[r²SCAN] MnCd2Se3 (space group Cc): site-averaged Mn spin moment (incl. induced contributions) = 4.93 μB
[r²SCAN] RhK2Rb2O4 (space group C2/m): site-averaged Rh spin moment (incl. induced contributions) = 3 μB
[r²SCAN] IrLi6RbO6 (space group R-3m): site-averaged Ir spin moment (incl. induced contributions) = 2 μB
[r2SCAN+U] Ba2Mn(OH)6 (space group P21/c): site-averaged Mn spin moment (incl. induced contributions) = 5 μB